Simulation summary

| formula | case | theory | remark | core-level Mo 3d5/2 binding energy (from the Fermi level, calibrated to one measured line) [eV] | core-level Mo 3d5/2 binding-energy shift (relative to the substrate's own line) [eV] | initial-state part of the Mo 3d5/2 shift (relative to the substrate's own line) [eV] | final-state (screening) part of the Mo 3d5/2 shift (relative to the substrate's own line) [eV] |
|---|---|---|---|---|---|---|---|
| bare (110)-oriented molybdenum surface | surface Mo atom (bonded to 10 Mo, and to 2 C and Mo of the adsorbate; 0.1 Å above the adsorbate-free surface's top heavy atom) beside intact adsorbed Mo(CO)6, coverage 0.89 per nm² | r2SCAN ΔSCF on r2SCAN+rVV10 geometries | its lab check passed, but had no case like this; partly dissociated, with a bond stretched by over 18% | 227.93 | 0.04 | 0.10 | -0.06 |